Calculated properties

compound; space group; system; method; remark; result
Re2TaTi; Fm-3m; -; DFT (PBE); -; "density of states within about 0.2 eV of the Fermi energy 0.526 states/eV per atom; average Fermi velocity 6.329 10⁵ m/s"
Ru; -; thin (0001)-oriented layer, about 8 Å thick, with Fe for the outermost Ru; DFT (PBEsol); -; "density of states within about 0.2 eV of the Fermi energy 1.407 states/eV per atom; spin polarisation near the Fermi level -43.70 %; maximum local spin moment 2.560 μ_B"
L12 Ru3Nb; Pm-3m; -; DFT (PBE); -; "density of states within about 0.2 eV of the Fermi energy 1.146 states/eV per atom; average Fermi velocity 4.772 10⁵ m/s"
GeSi3C3Sn; P3m1; -; DFT (PBE); -; density of states within about 0.2 eV of the Fermi energy 0.131 states/eV per atom
PtRu3; Imm2; (100) surface, 8.1 Å film; r2SCAN+SOC; -; density of states within about 0.2 eV of the Fermi energy 1.362 states/eV per atom
CoAl; P-6m2; (11-20) surface, 6.8 Å film; DFT (PBEsol); -; "density of states within about 0.2 eV of the Fermi energy 0.949 states/eV per atom; spin polarisation near the Fermi level -31.64 %; maximum local spin moment 1.013 μ_B"
ordered W0.2Mo0.8; I4/m; -; DFT (r2SCAN); -; density of states within about 0.2 eV of the Fermi energy 0.521 states/eV per atom
AuCu3-type YIn3; Pm-3m; -; DFT (PBE); doubtful; "density of states within about 0.2 eV of the Fermi energy 0.472 states/eV per atom; average Fermi velocity 6.353 10⁵ m/s"